* NbZr₃N₄ (Pm3̄m): GGA-PBEsol density of states within about 0.4 eV of the Fermi level 0.399 states/eV per atom, highest zone-centre vibration of the computed cell 521.9 cm⁻¹
* BiRb₂CsF₆ (R3): WC calculated band gap 4.90 eV
* InAsO₄ (I4̄): r²SCAN calculated band gap 3.48 eV
* TiZrHfSe₆ (P3m1): r2SCAN+rVV10 calculated band gap 0.22 eV